DFT results

## epsilon-VPO5 (space group Cc), Ge at the P position, 1 out of 4
HSE06 results
remark: doubtful: it includes the strain energy of another functional's geometry
substitution energy: 5.35 eV

## Rh3Ni (space group I4/mmm)
HISS results
density of states within about 0.4 eV of the Fermi level: 0.593 states/eV per atom
spin polarisation near the Fermi level: -16.13 %
largest spin moment on one atom: 1.150 μB

## Cs2HfBrCl4I (space group I4mm)
PBEsol results
transverse speed of sound in a polycrystal: 1.183 km/s
elastic Debye temperature: 121.0 K

## TiCu5Au4 (space group C2/m)
SG4 results
remark: doubtful: it includes the strain energy of another functional's geometry
formation energy: -0.13 eV per atom

## (10-10) Sc8Te surface (space group P-62m), 14.5 Å thick layer
r²SCAN results
surface energy: 1.40 J/m²

## In7P4As2Sb (space group Imm2)
r²SCAN results
lattice constant a: 4.283 Å
lattice constant b: 4.283 Å
lattice constant c: 42.38 Å

## Hf4Ti2CN5 (space group P1), neutral Hf vacancy defect (site 2 of 4), 24-atom supercell
r2SCAN+SOC results
density of states within about 0.4 eV of the Fermi level: 0.270 states/eV per atom

## Pd3CuZn (space group Cmcm), (110) surface, 7.9 Å film
PBEsol+DMFT results
largest lasting moment of a d shell in the paramagnet: 0.011 μB
largest instantaneous moment of a d shell: 0.518 μB